Computed values

AuPClF3 (Pnma) / r2SCAN with spin–orbit coupling / valence spin splitting: 0.00 meV / valence spin splitting coefficient α: 0.00 eV Å / conduction spin splitting: 0.00 meV / conduction spin splitting coefficient α: 0.00 eV Å
C6H16Cl2N2O3 (P21) / r2SCAN with spin–orbit coupling / valence spin splitting: 4 meV / conduction spin splitting: 0.00 meV
SrAu2Te2 (I41/amd) / r2SCAN with spin–orbit coupling / valence spin splitting: 0.00 meV / valence spin splitting coefficient α: 0.00 eV Å / conduction spin splitting: 0.00 meV / conduction spin splitting coefficient α: 0.00 eV Å
C8H7CuO2S (Pc) / r2SCAN with spin–orbit coupling / valence spin splitting: 0.00 meV / conduction spin splitting: 0.00 meV
KLiHfCl6 (P-31c) / r2SCAN with spin–orbit coupling / valence spin splitting: 0.00 meV / valence spin splitting coefficient α: 0.00 eV Å / conduction spin splitting: 0.00 meV / conduction spin splitting coefficient α: 0.00 eV Å
Ba2BiI (R-3m) / r2SCAN with spin–orbit coupling / valence spin splitting: 0.00 meV / valence spin splitting coefficient α: 0.00 eV Å / conduction spin splitting: 0.00 meV / conduction spin splitting coefficient α: 0.00 eV Å
Ba3SrPtBi2 (Immm) / r2SCAN with spin–orbit coupling / valence spin splitting: 0.00 meV / valence spin splitting coefficient α: 0.00 eV Å / conduction spin splitting: 0.00 meV / conduction spin splitting coefficient α: 0.00 eV Å
GaNbO4 (I-4) / r2SCAN with spin–orbit coupling / valence spin splitting: 0.00 meV / conduction spin splitting: 0.00 meV / conduction spin splitting coefficient α: 0.07 eV Å
CsHf2(AsO4)3 (R-3c) / r2SCAN with spin–orbit coupling / valence spin splitting: 0.00 meV / valence spin splitting coefficient α: 0.00 eV Å / conduction spin splitting: 0.00 meV / conduction spin splitting coefficient α: 0.00 eV Å
Ag2PtBr6 (R-3) / r2SCAN with spin–orbit coupling / valence spin splitting: 0.00 meV / valence spin splitting coefficient α: 0.00 eV Å / conduction spin splitting: 0.00 meV / conduction spin splitting coefficient α: 0.00 eV Å
Cs2Na3Cl5 (Immm) / r2SCAN with spin–orbit coupling / valence spin splitting: 0.00 meV / valence spin splitting coefficient α: 0.00 eV Å / conduction spin splitting: 0.00 meV / conduction spin splitting coefficient α: 0.00 eV Å
YSe2Cl2 (C2/m) / r2SCAN with spin–orbit coupling / valence spin splitting: 0.00 meV / valence spin splitting coefficient α: 0.00 eV Å / conduction spin splitting: 0.00 meV / conduction spin splitting coefficient α: 0.00 eV Å
Cs2CeSc2S6 (C2/m) / r2SCAN with spin–orbit coupling / valence spin splitting: 0.00 meV / valence spin splitting coefficient α: 0.00 eV Å / conduction spin splitting: 0.00 meV / conduction spin splitting coefficient α: 0.00 eV Å
Ga3O3N (P-6) / r2SCAN with spin–orbit coupling / valence spin splitting: 0.00 meV / conduction spin splitting: 0.00 meV
FrTe2O6 (R-3m) / r2SCAN with spin–orbit coupling / valence spin splitting: 0.00 meV / valence spin splitting coefficient α: 0.00 eV Å / conduction spin splitting: 0.00 meV / conduction spin splitting coefficient α: 0.00 eV Å
CaPb4Se5 (I4/mmm) / r2SCAN with spin–orbit coupling / valence spin splitting: 0.00 meV / valence spin splitting coefficient α: 0.00 eV Å / conduction spin splitting: 0.00 meV / conduction spin splitting coefficient α: 0.00 eV Å